Task: estimate the PET-OMat-S (machine-learned potential) result for CaCu5-type YCu5 (space group P6/mmm) (-0.5% biaxial strain in the (0001) plane).
Answer: energy relative to the unstrained structure 0.397 meV atom⁻¹ and ⟨σ_∥⟩ (tension positive) -0.876 GPa